Calculated properties

## ordered Ca$_{0.5}$Sr$_{0.5}$NbO$_{3}$ (P4/mmm)
PBE+rVV10L results
remark: doubtful: it includes the strain energy of another functional's geometry
E$_{form}$: -2.9 eV/atom